Simulation summary

Zr₂CSi in #31 by DFT-PBEsol → formation energy -0.56 eV/atom
PbGeS2 in R-3m by DFT-PBEsol → formation energy -0.40 eV/atom
Sc4Zn3Al in R-3m by revTPSS → mean density of states in a window of roughly ±0.2 eV centred on E_F 0.778 states/eV per atom
strontium aluminum silicide (SrAlSi) in #109 by OFR2 → mean density of states in a window of roughly ±0.2 eV centred on E_F 0.418 states/eV per atom
YZrInAl in P4mm by MS-B86bl → formation energy -0.37 eV/atom
scandium indium aluminum nitride (Sc₂In₂AlN₅) in #166, P = 4.5 GPa by revTPSS → computed min. direct gap 1.937 eV
Sc3Ir2Cu in Cmmm by vdW-DF-cx (remark: doubtful: it includes the strain energy of another functional's geometry) → formation energy -0.81 eV/atom
hafnium sulfide (HfS) in #109, ε_biax = -3% in the (001) plane by DFT-HSE06 → atomic volume 16.4 A^3/atom
MoSiGe in P3212, -0.75% biaxial strain in the (0001) plane by r2SCAN+D3(BJ)-ATM → strain energy per atom 1.961 meV atom⁻¹, mean biaxial stress (tension positive) -3.037 GPa
Cs₂SrSn₂Se₃S in #8 by DFT (LDA) → computed band-gap energy 0.73 eV
zirconium nickel germanide (ZrNiGe) in #129 by rSCAN → atomic volume 15.8 A^3/atom
Li₂CuSn intermetallic in #216 by rev-vdW-DF2 → computed band-gap energy 0.00 eV
Cd₄BrCl₇ in #6 by r2SCAN+D3(BJ) → atomic volume 25.4 A^3/atom
Co₅IrNi₃ intermetallic in #157 by DFT-PBEsol → atomic volume 10.9 A^3/atom
TaW2Ru in Pm by DFT-PBEsol → lowest zone-center optical phonon frequency (negative if imaginary) 112.8 cm^-1, electron-phonon mass enhancement parameter λ 0.960, electron MFP at 300 K 3.139 nm
CAl₄Cl₆O in #160 by HSE06+D3(BJ) (remark: without LO-TO splitting) → ω_max(Γ) 2204 cm^-1
AgCu intermetallic in #123 by DFT-r2SCAN → mass per unit volume 9.875 g/cm^3, mean nearest-neighbor separation 2.713 Å, lattice parameter a 2.771 Å, lattice parameter c 3.754 Å, average distance from the Ag site to its 12 nearest neighbors 2.733 Å [measured: AgCu (amorphous): density = 9.75 g/cm³ (metallic glass)]
VPSe in #71, cell parameters taken from NbPSe by BEEF-vdW → net magnetization 0.07 μ_B/atom
MgLiAgTiSe₄ in #82 by SOGGA → atomic volume 24.5 A^3/atom
Ti₂VGe₂Si₄ in #21 by DFT-r2SCAN → mass per unit volume 5.301 g/cm^3, mean nearest-neighbor separation 2.550 Å, lattice parameter a 4.708 Å, unit-cell edge length b 8.223 Å, lattice parameter c 6.543 Å, average distance from the V site to its 10 nearest neighbors 2.664 Å
BaCaGe₄O₁₀ in #1 by DFT-r2SCAN → lowest zone-center optical phonon frequency (negative if imaginary) 75.84 cm^-1, one-third of the trace of the high-frequency dielectric tensor 3.680, long-wavelength refractive index n_∞ averaged over polarisation directions 1.918
B₂NP in #122, ε_biax = -2.4% in the (001) plane by DFT-HSE06 → computed band-gap energy 3.15 eV
CdZn₂SSe₂ in #119 by DFT-HSE06 → computed min. direct gap 2.121 eV
magnesium scandium carbide (Mg₂Sc₆C) in #225 by DFT (LDA) (remark: doubtful: the average over energy may be far from the value at the Fermi level itself, and can even change the other way) → mean density of states in a window of roughly ±0.2 eV centred on E_F 1.402 states/eV per atom
B4PAs2Sb in R3m by DFT (LDA) → effective mass of electrons 0.31 m₀
Hg₈S₃SeTe₄ in #156 by DFT-PBEsol → atomic volume 30.3 A^3/atom
CaGe₂Si₂ in #194 by PET-OMAD-S (machine-learned potential) → lowest zone-center optical phonon frequency (negative if imaginary) 68.28 cm^-1
LaSeO₃Cl in #11 by DFT-PBEsol → polycrystalline transverse sound velocity 1.864 km s⁻¹, Θ_D (elastic) 219.2 K
magnesium beryllium phosphide (MgBe₂P₂) in #164, cell parameters taken from MgBe₂As₂ by DFT-r2SCAN (remark: without LO-TO splitting) → ω_max(Γ) 484 cm^-1
Li2MgHgN2 in R3m by DFT (LDA) → atomic volume 11.3 A^3/atom
HfSn2S2Se4 in P3m1 by rVV10 → lowest zone-center optical phonon frequency (negative if imaginary) 17.98 cm^-1
NiPt₅Fe₂ intermetallic in #139 by DFT-PBEsol → formation energy -0.17 eV/atom